Simulation summary

Q: What does r2SCAN meta-GGA give for the Ti-S pair (Ti on Ru's site and S on Ru's site) in ruthenium (P6_3/mmc) (96-site cell, d_pair = 3.26 Å, site-to-site distance 3.79 Å, 4 host neighbors in common)?
A: The minimum S-Ru distance is 2.36 angstrom and the S off-site displacement is 0.55 angstrom.